{"formula": "β-Si₃N₄(0001) with 6.0 × 10¹⁴ NH₂/cm² and 6.0 × 10¹⁴ NH/cm²", "case": "etch step (*N)2(*NH)Si(CF3) + HF(g) → (*N)2(*NH)SiF + CHF3(g) (HF replacing CF3), 1.50 nm² surface cell", "xc": "HSE06-D3(BJ)//r²SCAN+rVV10", "calculated electronic band gap of the thin slab prior to the step, with surface states included [eV]": 4.50, "slab valence band maximum (VBM) including surface states, relative to vacuum, before reaction [eV]": -5.23, "lowest unoccupied level of the slab relative to the vacuum level before reaction [eV]": -0.74, "calculated electronic band gap of the thin slab in the transition structure, with surface states included [eV]": 3.54, "calculated thin-slab band gap including surface states after the reaction step and removal of any gaseous product [eV]": 4.30, "highest occupied eigenvalue of the reacted slab, referenced to the vacuum level, with no gas-phase products present [eV]": -5.05}